First-principles data

HISS predicts that TiPt2Se6 (P-3m1) (at 8 GPa) has a calculated band gap of 0.00 eV.